Fe2P-type Pd2Si, -1.5% [11-20] uniaxial strain
functional: TM
mean density of states in a window of roughly ±0.2 eV centred on EF: 0.217 states/eV per atom

orthorhombic As3Cs2Mg2P3Zn6 (space group Fmm2, No. 42), Fmm2 ordering, 47% unlike pairs
functional: PET-OMat-S (machine-learned potential)
energy relative to the C2 ordering with 73% unlike pairs: 3.099 meV per atom

triclinic CH2As4 (space group P1, No. 1)
functional: rev-vdW-DF2
hole eff. mass (directional harmonic avg.): 0.664 m_0
shear modulus (VRH average): 8.31 GPa
VRH-averaged elastic modulus E: 20.82 GPa
VRH Poisson's ratio: 0.252

trigonal Hf2S4Se2Sn (space group P3m1, No. 156)
functional: LDA
formation enthalpy: -1.21 eV atom⁻¹